Computed values

compound & system & theory & remark & core-level Ru 3d5/2 binding energy (from the Fermi level, calibrated to one measured line) [eV] & core-level Ru 3d5/2 binding-energy shift (relative to the substrate's own line) [eV] & initial-state part of the Ru 3d5/2 shift (relative to the substrate's own line) [eV] & final-state (screening) part of the Ru 3d5/2 shift (relative to the substrate's own line) [eV] \\
\hline
clean Ru(0001) surface & surface Ru atom (bonded to 9 Ru, and to C of the adsorbate; level with the adsorbate-free surface's top heavy atom; one of 3 alike) beside intact adsorbed benzene, coverage 0.99 per nm² & r2SCAN ΔSCF on r2SCAN+rVV10 geometries & its lab check passed, but had no case like this & 279.73 & -0.27 & -0.25 & -0.02 \\